Calculated properties

C15H9BrClF4IO3 (No. 2)
functional: r2SCAN+rVV10
field gradient Vzz (I): -124 ×10²¹ V/m²
field gradient's asymmetry (I): 0.34
quadrupole coupling size (I): 2070 MHz
highest NQR line (I): 608 MHz
field gradient Vzz (Br): 75.2 ×10²¹ V/m²
field gradient's asymmetry (Br): 0.08

Au2Mg3Y (No. 26)
functional: r²SCAN
formation energy: -0.62 eV/atom

RbTlI2 (P4/mmm)
functional: r2SCAN+rVV10
electrons per atom (filled shells, Rb 4p): 6.0
band centre from the valence band top (filled shells, Rb 4p): -10.02 eV
electrons per atom (filled shells, Tl 6s): 1.9
band centre from the valence band top (filled shells, Tl 6s): -4.15 eV
electrons per atom (filled shells, Tl 6p): 0.9
electrons per atom (filled shells, I 5p): 5.5

L12-ordered CuPt3
functional: r²SCAN
states at the Fermi level: 0.79 per eV per atom